Calculated properties

Compound; Case; Theory; Length of the Ge–Sn bond to the leaving group [Å]; Imaginary frequency magnitude [cm-1]; Incipient Ge–O bond length [Å]; Entering group–reaction centre–leaving group angle [deg]
transition state in the aqueous oxidation of the Ge-Sn bond of GeH2(OH)-SnH3 (a cluster model of GeSn) by peracetic acid; "3 further explicit waters, etchant at 1 mol/L, one-step oxidation; at this point: Ge-O forms, Sn-O forms, Ge-Sn breaks, O-O breaks and H transfer"; B3LYP-D4/C-PCM; 2.701; 401; 2.139; 61